Calculated properties

Q: What does DFT-PBEsol give for Fe1 Ni4 Pd4 [I4/mmm]?
A: The V/N is 12.5 Å³/atom.

Task: estimate the DFT-PBEsol result for Cu2 Pb1 S2 Te1 [Imm2] (at 1.5 GPa) (remark: doubtful).
Answer: b-axis length 13.41 Å and cell parameter along the c axis 5.157 Å

Q: What does DFT (LDA) give for Au1 Cu2 Sc4 Zn1 [R-3m]?
A: The V/N is 16.7 Å³/atom.

Q: What does B3PW91 give for Ge1 La1 Lu1 N2 O2 [P3m1]?
A: The calculated direct band gap is 2.974 eV.